First-principles data

monoclinic Fe2SbO6 (space group P21) by DFT (r2SCAN) → density 5.69 g/cm³, energy above competing phases 20 meV/atom, cohesive energy 4.74 eV/atom
SrCaTb3Si3 (space group P-31m) by DFT (r2SCAN) (remark: 4f moments left out) → net magnetic moment 0.11 μB/atom
rhombohedral K6MgSi8 (space group R-3), start: r²SCAN by GW (G0W0@r²SCAN) → theoretical band gap 2.77 eV
cubic LaCu4Mn3O12 (space group Im-3) by DFT (r2SCAN) → net magnetic moment 0.00 μB/atom